| Crystal | System | Theory | Remark | Result |
|---|---|---|---|---|
| aqueous cleavage of the Si-O bond of Si(CH3)3-OSi(OH)3 (a cluster model of a silylated oxide or low-k film) by HF | 3 extra explicit H2O, [etchant] = 1 M, associative pathway | PBE0-D3(BJ)/SMD//B3LYP-D4 | this method missed its lab check | Δ‡G at 25 °C (greatest increase from the reactants or any preceding local minimum) 119.3 kJ mol⁻¹; log10 of the reaction rate per bond in 1/s from the Eyring equation at 25 °C with 1 M etchant -8.1 |
| the aqueous cleavage of the Ge-H bond of GeH(GeH3)(OH)-H (a cluster model of germanium) by F⁻ | 3 further explicit waters, etchant at 1 mol/L, associative path | ωB97M-V/SMD//B3LYP-D4 | this method missed its lab check; rough, as its top isn't a saddle; ωB97M-V's barriers for Ge and SiGe are far above those from measured etch rates | Δ‡G at 25 °C (greatest increase from the reactants or any preceding local minimum) 145.8 kJ mol⁻¹; log10 of the reaction rate per bond in 1/s from the Eyring equation at 25 °C with 1 M etchant -12.7; log10 of the bimolecular Eyring rate constant per bond (L mol⁻¹ s⁻¹, 25 °C, dilute limit) -12.7 |